4Ha-TaSe2, Pt(Ta) defect (site 1 of 3), 1 in every 16 substituted by DFT (r2SCAN) (remark: doubtful: it includes the strain energy of another functional's geometry) -> energy of substitution 1.86 eV
Ag2Cu (space group P4/nmm), Pb substituting for Ag (13-fold site), 1 in 16 by r²SCAN+SOC -> energy of substitution 0.52 eV
YHSe2 (space group P21/m, No. 11) by N12-SX -> calculated band-gap energy 2.67 eV
ZrNb2C2 (space group Immm, No. 71) by BEEF-vdW (remark: doubtful: it includes the strain energy of another functional's geometry) -> E_f -0.69 eV/atom
Au6Cu (space group P4/mmm) by DFT (r2SCAN) -> length of lattice vector a 3.969 Å, c 8.032 Å
Sc4HfN5 (space group Immm, No. 71) by hybrid DFT (HSE06) -> DOS within ~0.2 eV of E_F 0.119 states/eV per atom
TiMnO4 (space group Cccm, No. 66), neutral V(Mn) defect, 36-atom supercell by r²SCAN+rVV10 -> net spin magnetic moment per cell 11 μB, largest on-site spin moment 2.563 μB
Rh2Ni (space group P-3m1, No. 164) by PBEsol+DMFT -> maximum PM-phase persistent d-shell moment 0.323 μB, largest instantaneous d-shell moment m_inst 1.307 μB, quasiparticle mass enhancement 1.631